Calculated properties

## CaRhCu4 (F-43m)
r²SCAN results
g(E_F): 0.39 per eV per atom